We ran r2SCAN on TiNi5 (C2/m) and found that its mean distance from the Ti site to its 12 nearest neighbours is 2.518 Å.